Simulation summary

According to r²SCAN, B on Mg's site next to Sc on Mg's site in MgO (Fm-3m) (charge +1, Cs symmetry) has a ⟨d(B–O)⟩ over 3 O neighbors of the defect B of 1.545 angstrom and a total spin magnetic moment of 1 Bohr magnetons.